We ran DFT (PBEsol) on ordered SrRu2Si1.5Ge0.5 (#38) (remark: doubtful: it relaxed to a cell whose proportions differ from the given one's by over 8%) and found that its ΔHf is -0.64 eV per atom.
We ran SevenNet-l3i5 (machine-learned potential) on LaY3Sc4Sb4 (I4mm) and found that its ΔHf is -0.88 eV per atom.
When TiTaAlC (#164) is calculated with DFT (r2SCAN), the ΔHf is -0.73 eV per atom.
When NaAlGeO4 (#82) is calculated with DFT (r2SCAN), the ΔHf is -2.42 eV per atom.
When sodium tetrathioarsenate (Na3AsS4) (#217) is calculated with DFT (r2SCAN), the ΔHf is -0.94 eV per atom.
We ran TPSS on CdGaAsSe (R3m) and found that its ΔHf is -0.43 eV per atom.
We ran hybrid DFT (HSE06) on HfRhCuSi2 (#119) (remark: doubtful: it includes the strain energy of another functional's geometry) and found that its ΔHf is -0.77 eV per atom.
When Mg2Pd2Ga (#71) is calculated with BEEF-vdW, the ΔHf is -0.59 eV per atom.